DFT results

We ran r2SCAN on cubic LiPdAl2 (Fm-3m) and found that its D_calc is 4.99 g/cm³, its energy above the convex hull of competing phases is -24 meV atom⁻¹, its cohesive energy per atom is 3.87 eV atom⁻¹ and its electronic DOS g(E_F) is 0.22 per eV per atom.

In experiments on NaClO3 (P213), the density is 2.49 g/cm³ (cubic, single crystal, 298 K). When cubic NaClO3 (P213) is calculated with r2SCAN, the D_calc is 2.53 g/cm³, the energy above the convex hull of competing phases is 121 meV atom⁻¹ and the cohesive energy per atom is 2.91 eV atom⁻¹.

As measured, PbWO4 (I41/a) has a density of 8.2 g/cm³ (single crystal). When scheelite-type PbWO4 (I41/a) is calculated with r2SCAN, the D_calc is 8.36 g/cm³, the energy above the convex hull of competing phases is -66 meV atom⁻¹ and the cohesive energy per atom is 5.78 eV atom⁻¹.

When Ge2ICl7 (Pm) is calculated with rev-vdW-DF2, the D_calc is 2.72 g/cm³.

When orthorhombic PrRhC2 (Amm2) is calculated with r2SCAN, the D_calc is 7.58 g/cm³, the energy above the convex hull of competing phases is 11 meV atom⁻¹ and the electronic DOS g(E_F) is 0.18 per eV per atom.

When cubic K3AsO3 (P213) is calculated with r2SCAN, the D_calc is 2.94 g/cm³, the energy above the convex hull of competing phases is -46 meV atom⁻¹ and the cohesive energy per atom is 3.72 eV atom⁻¹.

When orthorhombic KGeI3 (Pna21) is calculated with r²SCAN+rVV10, the D_calc is 4.22 g/cm³, the energy above the convex hull of competing phases is 9 meV atom⁻¹ and the cohesive energy per atom is 2.73 eV atom⁻¹.

We ran r2SCAN on Nb5Si3C Nowotny phase and found that its D_calc is 7.04 g/cm³, its energy above the convex hull of competing phases is 0 meV atom⁻¹, its cohesive energy per atom is 6.70 eV atom⁻¹ and its electronic DOS g(E_F) is 0.48 per eV per atom.

We ran PBE on orthorhombic RhAsO (P212121) and found that its D_calc is 7.50 g/cm³, its energy above the convex hull of competing phases is 275 meV atom⁻¹, its cohesive energy per atom is 4.49 eV atom⁻¹ and its electronic DOS g(E_F) is 0.11 per eV per atom.

Experiment gives YPO4 (I41/amd) a density of 4.31 g/cm³. When xenotime YPO4 (I41/amd) is calculated with r2SCAN, the D_calc is 4.25 g/cm³, the energy above the convex hull of competing phases is -193 meV atom⁻¹ and the cohesive energy per atom is 6.45 eV atom⁻¹.

We ran r²SCAN+rVV10 on trigonal Li3TlCl2 (P-3m1) and found that its D_calc is 4.35 g/cm³, its energy above the convex hull of competing phases is 102 meV atom⁻¹, its cohesive energy per atom is 3.04 eV atom⁻¹ and its electronic DOS g(E_F) is 0.17 per eV per atom.

We ran r²SCAN+rVV10 on Li2ZnTe2 (Ibam) and found that its D_calc is 4.69 g/cm³ and its cohesive energy per atom is 2.81 eV atom⁻¹.

When cubic RaZrO3 (Pm-3m) is calculated with r²SCAN+rVV10, the D_calc is 8.00 g/cm³, the energy above the convex hull of competing phases is -57 meV atom⁻¹ and the cohesive energy per atom is 6.84 eV atom⁻¹.

When orthorhombic K2TeSe2 (Immm) is calculated with r²SCAN+rVV10, the D_calc is 3.97 g/cm³ and the cohesive energy per atom is 2.91 eV atom⁻¹.

We ran r²SCAN+rVV10 on hexagonal Ac3ZrSb3Te2 (P63/mcm) and found that its D_calc is 8.07 g/cm³, its cohesive energy per atom is 4.83 eV atom⁻¹ and its electronic DOS g(E_F) is 0.10 per eV per atom.

We ran r2SCAN on monoclinic BaPbBr3Cl (P21/m) and found that its D_calc is 5.51 g/cm³, its energy above the convex hull of competing phases is 27 meV atom⁻¹ and its cohesive energy per atom is 3.59 eV atom⁻¹.

We ran r2SCAN on tetragonal Li3AgCr2O8 (P-4) and found that its D_calc is 3.21 g/cm³, its energy above the convex hull of competing phases is 46 meV atom⁻¹ and its cohesive energy per atom is 4.52 eV atom⁻¹.

We ran r²SCAN+rVV10 on orthorhombic ZnGa2GeN4 (Pmn21) and found that its D_calc is 6.14 g/cm³, its energy above the convex hull of competing phases is -1 meV atom⁻¹ and its cohesive energy per atom is 4.43 eV atom⁻¹.

When WI4Br2 (C2/m) is calculated with rev-vdW-DF2, the D_calc is 5.98 g/cm³, the energy above the convex hull of competing phases is 4 meV atom⁻¹ and the electronic DOS g(E_F) is 0.05 per eV per atom.

When tetragonal TiGeO4 (I-4m2) is calculated with r2SCAN, the D_calc is 4.65 g/cm³, the energy above the convex hull of competing phases is 57 meV atom⁻¹ and the cohesive energy per atom is 5.84 eV atom⁻¹.

We ran r2SCAN on BiScS3 (Pnma) and found that its D_calc is 5.16 g/cm³, its energy above the convex hull of competing phases is 26 meV atom⁻¹ and its cohesive energy per atom is 4.32 eV atom⁻¹.

We ran r2SCAN on tetragonal HoCuAgIn (P4/nmm) and found that its D_calc is 9.78 g/cm³, its energy above the convex hull of competing phases is 23 meV atom⁻¹ and its electronic DOS g(E_F) is 0.32 per eV per atom.

We ran r2SCAN on orthorhombic EuWB4 (Cmmm) and found that its D_calc is 9.62 g/cm³, its energy above the convex hull of competing phases is 30 meV atom⁻¹, its cohesive energy per atom is 6.24 eV atom⁻¹ and its electronic DOS g(E_F) is 0.46 per eV per atom.

We ran r²SCAN+D4 on trigonal Hg3SiO2F6 (P-3m1) and found that its D_calc is 6.64 g/cm³ and its energy above the convex hull of competing phases is 50 meV atom⁻¹.

When Zr3Co2Pd (P4/mmm) is calculated with r2SCAN, the D_calc is 8.01 g/cm³, the energy above the convex hull of competing phases is 32 meV atom⁻¹, the cohesive energy per atom is 5.51 eV atom⁻¹ and the electronic DOS g(E_F) is 0.68 per eV per atom.

We ran r²SCAN+rVV10 on tetragonal MgRhAl (P4/nmm) and found that its D_calc is 5.49 g/cm³, its cohesive energy per atom is 4.47 eV atom⁻¹ and its electronic DOS g(E_F) is 0.404 per eV per atom.

We ran r2SCAN on orthorhombic YMoB2 (Pnma) and found that its D_calc is 6.49 g/cm³, its energy above the convex hull of competing phases is 68 meV atom⁻¹, its cohesive energy per atom is 6.01 eV atom⁻¹ and its electronic DOS g(E_F) is 0.47 per eV per atom.

When tetragonal SrPt3P (P4mm) is calculated with r2SCAN, the D_calc is 12.74 g/cm³, the cohesive energy per atom is 5.37 eV atom⁻¹ and the electronic DOS g(E_F) is 0.63 per eV per atom.

We ran r2SCAN on PbTiF6 (R-3m) and found that its D_calc is 5.79 g/cm³, its energy above the convex hull of competing phases is -24 meV atom⁻¹ and its cohesive energy per atom is 4.88 eV atom⁻¹.

We ran r2SCAN on Tl2CdZrS4 (C2/c) and found that its D_calc is 6.35 g/cm³, its energy above the convex hull of competing phases is 39 meV atom⁻¹ and its cohesive energy per atom is 3.89 eV atom⁻¹.

As measured, Ca3P2 (trigonal, R3m) has a density of 2.51 g/cm³. When trigonal Ca3P2 (P-3m1) is calculated with r2SCAN, the D_calc is 2.28 g/cm³, the energy above the convex hull of competing phases is 16 meV atom⁻¹ and the cohesive energy per atom is 3.92 eV atom⁻¹.

When Ca2BrF2 (P4/nmm) is calculated with optB86b-vdW, the D_calc is 3.22 g/cm³, the energy above the convex hull of competing phases is 23 meV atom⁻¹ and the electronic DOS g(E_F) is 0.12 per eV per atom.